Simulation summary

BaPdIn (space group C2/m) | DFT (PBEsol) | density of states N(E) averaged over approximately EF ± 0.2 eV 0.652 states/eV per atom | Hill-averaged shear modulus GH 15.31 GPa | Young's modulus E in the Hill approximation 40.11 GPa | Voigt-Reuss-Hill Poisson ratio ν_VRH 0.310 | longitudinal wave velocity of the polycrystalline aggregate 2.793 km/s | polycrystalline shear wave velocity 1.465 km/s
Hf3Mo2Pd (space group Cmmm), (010) facet, 13.7 Å film | DFT (r2SCAN) | density of states N(E) averaged over approximately EF ± 0.2 eV 0.927 states/eV per atom
Ca2Pt2Sn (space group Immm), (100) facet, 8.9 Å film | DFT (r2SCAN) | density of states N(E) averaged over approximately EF ± 0.2 eV 0.624 states/eV per atom
WMo2Ge4Si2 (space group Fmm2), (010) facet, 12.1 Å film | DFT (r2SCAN) | density of states N(E) averaged over approximately EF ± 0.2 eV 0.438 states/eV per atom
delta-Pd2Al3, (11-20) facet, 4.2 Å film | optPBE-vdW | density of states N(E) averaged over approximately EF ± 0.2 eV 0.630 states/eV per atom
AuAsTe (space group C2/m), (100) facet, 11.8 Å film | DFT (LDA) | density of states N(E) averaged over approximately EF ± 0.2 eV 0.467 states/eV per atom
Hf2TiSe2Te4 (space group C2/m) | r²SCAN+D3(BJ) | density of states N(E) averaged over approximately EF ± 0.2 eV 0.217 states/eV per atom
Sr2Cu (space group I4/mmm) | r²SCAN+D3(BJ) | density of states N(E) averaged over approximately EF ± 0.2 eV 0.949 states/eV per atom | average Fermi velocity 4.053 10⁵ m/s
CrAl4 (space group I4/m) | HISS | density of states N(E) averaged over approximately EF ± 0.2 eV 0.196 states/eV per atom | spin polarization near EF -11.27 % | largest local magnetic moment (spin contribution) 1.080 μB
Ta3B2, (101) slab, about 9 Å thick, with V for the outermost Ta | hybrid DFT (HSE06) | density of states N(E) averaged over approximately EF ± 0.2 eV 0.322 states/eV per atom
GdPdIn (space group P-62m), (10-10) facet, 6.6 Å film | DFT (PBEsol) | density of states N(E) averaged over approximately EF ± 0.2 eV 1.571 states/eV per atom | spin polarization near EF -36.54 % | largest local magnetic moment (spin contribution) 7.024 μB
HfTaGe (space group P4/nmm), (001) facet, 14.8 Å film | r²SCAN+SOC | density of states N(E) averaged over approximately EF ± 0.2 eV 0.873 states/eV per atom
Ta2Mo3 (space group R-3m), (0001) facet, 4.6 Å film | r²SCAN+SOC | density of states N(E) averaged over approximately EF ± 0.2 eV 1.112 states/eV per atom
TiNi4Al5 (space group P4/mmm) | HLE17 | density of states N(E) averaged over approximately EF ± 0.2 eV 0.463 states/eV per atom
Zr3NbBi, (001) slab, about 11 Å thick (on the ordered crystal's own axes), with Sb for the outermost Bi | rMS-RPBEl | density of states N(E) averaged over approximately EF ± 0.2 eV 1.272 states/eV per atom
YMnSiN (space group P4/nmm), (100) facet, 3.6 Å film | hybrid DFT (HSE06) | density of states N(E) averaged over approximately EF ± 0.2 eV 0.270 states/eV per atom | spin polarization near EF -28.95 % | largest local magnetic moment (spin contribution) 3.594 μB